Calculated properties

| Crystal | System | Theory | Remark | Segregation energy from a substitutional site in bulk Ru (negative if bound) (most stable site) [eV] |
|---|---|---|---|---|
| Ru (hcp) sigma-7 (213̄0)[0001] symmetric tilt boundary containing Cl | 1 solute atom per 0.61 nm² | RPBE | the same calculation in r2SCAN missed its lab check | -1.91 |
| F segregant at the Ti-terminated Ru(0001)/TiN(111) coincidence interface | 1.01 nm² of interface per solute atom, surface cell ratio 16:13, relative rotation 13.9°, residual TiN strain 0.3% / 0.3% | PBEsol | not checked against measurements; an idealized interface, with no sites tried inside the TiN | -3.62 |